| compound | case | functional | remark | log10 of the reactive uptake coefficient at 300 °C, excluding site blocking by the layer |
|---|---|---|---|---|
| reaction HI* → H* + I* on Ru(0001) precovered with 1.9 chd per nm² | 1.59 nm² cell, chd: 1,3-cyclohexadiene | harmonic transition-state theory on rev-vdW-DF2 | this method missed its lab check on clean surfaces' barriers; any barrier to entering the layer is left out; the saddle is mainly another motion than the bond's breaking | 0.0 |
| loss of one H atom from adsorbed HCOOH to the Mo(110) surface, leaving COOH* and H*, at a C6H6 precoverage of 1.7 per nm² | 1.75 nm² surface supercell | harmonic transition-state theory on optB88-vdW//rev-vdW-DF2 | the same calculation in rev-vdW-DF2 missed its lab check on clean surfaces' barriers; the barrier may be too high, as the path starts above the reactants' lowest state; any barrier to entering the layer is left out | 0.0 |